DFT results

rhombohedral CoNi [R-3m] was studied in GGA-PBEsol, where its length of lattice vector a equals 2.439 Å, its unit-cell edge length c equals 12.05 Å, its mass density equals 9.437 g cm⁻³, its mean distance to the closest neighbouring atom equals 2.439 Å and its closest atom–atom distance equals 2.439 Å.
Within MACE-MPA-0 (machine-learned potential), Heusler VCo₂Sn(110) (slab thickness = 8.4 Å) is found to have a surface energy σ of 1.41 J/m2.
Mo2SSe2Te [P3m1] was studied in PBE+D3(BJ), where its length of lattice vector a equals 3.295 Å and its unit-cell edge length c equals 12.77 Å.
The (110) surface of B2 RuAl [Pm-3m] (10.5 Å film) was studied in DFT-LDA, where its surface energy σ equals 2.63 J/m2.